DFT results

formula  space group  method  remark  bulk/shear modulus ratio  longitudinal wave speed cL [km/s]  shear wave velocity [km/s]  mean sound velocity vm [km/s]  Debye temperature [K]  minimum lattice thermal conductivity [W/(m K)]
Ni2CoTeO6  R3, #146  r2SCAN+U  -  2.30  6.66  3.49  3.90  530  1.6
Ta3VS6  P6322, #182  r2SCAN meta-GGA  metallic, and in good metals electrons carry most of the heat  1.28  5.30  3.28  3.61  413  0.97
AgGa2  P-3m1, #164  r2SCAN meta-GGA  metallic, and in good metals electrons carry most of the heat  3.12  3.75  1.78  2.00  231  0.61
La5NiSn2  Pbam, #55  r2SCAN meta-GGA  metallic, and in good metals electrons carry most of the heat  2.16  3.50  1.87  2.09  196  0.40
Co3Ga  Pmmn  r2SCAN meta-GGA  metallic, and in good metals electrons carry most of the heat  3.21  5.48  2.57  2.90  384  1.2
ZrAs2  P4/nmm  r2SCAN meta-GGA  metallic, and in good metals electrons carry most of the heat  2.25  5.20  2.75  3.07  341  0.83
Hf4Mn  I4/m, #87  r2SCAN meta-GGA  metallic, and in good metals electrons carry most of the heat  2.59  3.74  1.89  2.12  234  0.57
Li2MgPb  Fm-3m, #225  r2SCAN meta-GGA  metallic, and in good metals electrons carry most of the heat  1.54  3.41  2.01  2.23  247  0.57